Within PBEsol, NaLi3C4N4 (Pm) is found to have an excess enthalpy over a mechanical mixture of Pnma LiCN and Pnma NaCN of 5.466 meV/atom.